{"formula": "VCr3", "sg": "Cmcm", "case": "(001) surface, 6.0 Å film", "xc": "PBEsol", "D(E) averaged from about 0.2 eV below to about 0.2 eV above EF [states/eV per atom]": 1.286}
{"formula": "MoZn3", "sg": "Pm-3m", "xc": "PBEsol+DMFT", "long-time d-shell moment in the paramagnet (maximum over sites) [Bohr magnetons]": 0.099, "max. d-shell μ_inst [Bohr magnetons]": 1.654}
{"formula": "cubic perovskite strontium metasilicate", "case": "substitutional Rh impurity at the Sr site, 1 in 8", "xc": "rev-vdW-DF2", "total spin magnetic moment of the cell [Bohr magnetons]": 3.001, "largest on-site spin moment [Bohr magnetons]": 2.300}
{"formula": "Ta3Al2C", "sg": "P4132", "case": "(001) surface, 7.0 Å film", "xc": "r2SCAN+SOC", "surface energy σ [J/m2]": 2.99}
{"formula": "Ni4ZnO5", "sg": "C2/m", "case": "(100) facet, 12.8 Å film", "xc": "HSE06", "remark": "not the ground state; doubtful", "electron affinity [eV]": 5.22}
{"formula": "BaMgAu2Al2", "sg": "P-3m1", "xc": "r2SCAN+D4", "D(E) averaged from about 0.2 eV below to about 0.2 eV above EF [states/eV per atom]": 0.389}
{"formula": "CrPt5", "sg": "Cm", "xc": "PET-OMat-S (machine-learned potential)", "V/N [Å³ per atom]": 15.2}
{"formula": "Mg2YCu2Ge2", "sg": "R-3m", "case": "In substituting for Ge, 1 in 8", "xc": "LDA", "D(E) averaged from about 0.4 eV below to about 0.4 eV above EF [states/eV per atom]": 0.245}
{"formula": "hexagonal LaH3O3", "sg": "P6_3/m", "case": "neutral interstitial Li atom, 28-atom cell", "xc": "TASK", "total spin magnetic moment of the cell [Bohr magnetons]": 1.001, "largest on-site spin moment [Bohr magnetons]": 0.035}
{"formula": "PtGe2", "sg": "Fm-3m", "case": "(110) surface, 10.6 Å film", "xc": "r²SCAN", "surface energy σ [J/m2]": 0.78}
{"formula": "Ca2CdAsBi", "sg": "Cmc2_1", "case": "(010) facet, 8.1 Å film", "xc": "HSE06", "theoretical minimum vertical band gap [eV]": 1.057}
{"formula": "Hf10Ga6C", "sg": "P-31m", "case": "(10-11) facet, 8.7 Å film", "xc": "HSE06", "D(E) averaged from about 0.2 eV below to about 0.2 eV above EF [states/eV per atom]": 0.607}
{"formula": "CoPd2Ni4", "sg": "R3m", "case": "(11-20) surface, 6.4 Å film", "xc": "EAM (force field)", "surface energy σ [J/m2]": 1.83}
{"formula": "Tl3TaS3Se", "sg": "R3m", "case": "neutral S vacancy, 32-atom cell", "xc": "PBEsol", "theoretical widest band gap in the vicinity of the Fermi level [eV]": 1.062, "theoretical electronic gap between occupied and empty levels [eV]": 0.380}
{"formula": "CaYPt2", "sg": "Fm-3m", "case": "substitutional Al impurity at the Pt site, 1 in 16", "xc": "HSEsol", "D(E) averaged from about 0.4 eV below to about 0.4 eV above EF [states/eV per atom]": 0.403}
{"formula": "TiSiSb", "sg": "P4/nmm", "xc": "LDA", "remark": "doubtful: it includes the strain energy of another functional's geometry", "E_form [eV atom⁻¹]": -0.56}